DFT results

| Formula | System | Functional | Remark | Average bond length for the stretching mode [Å] | Cartesian spring constant between the bonded atoms along the internuclear axis [eV/Å²] | H···O hydrogen-bond length [Å] |
|---|---|---|---|---|---|---|
| amorphous SiO2 with 4.1 OH per nm² | band of the O-H stretch of hydrogen-bonded OH bonded to Si (the lower in wavenumber of 2 such; 2 modes per cell) at the reacting site after the step O-H* + Si(nPr)(OMe)3 → O-Si(OMe)3* + C3H8, 1.5 nm² cell | r2SCAN+rVV10 | one small patch, and a learned potential made the glass; the product may have lower forms | 0.981 | 40.1 | 1.71 |